DFT results

Q: What does MACE-MPA-0 (machine-learned potential) give for orthorhombic MnFe3PtNi3 (Imm2)?
A: The atomic volume is 12.2 Å³ per atom.

Task: estimate the PBEsol result for hexagonal Lu6IrTeSe (P-62c).
Answer: atomic volume 23.2 Å³ per atom

Task: estimate the r²SCAN result for tetragonal Ni4In5 (I4/mmm).
Answer: D(E) averaged from about 0.2 eV below to about 0.2 eV above E_F 0.534 states/eV per atom

Task: estimate the r²SCAN result for tetragonal Mn2FeNi2CoAl2 (P-4m2).
Answer: C44 153.3 GPa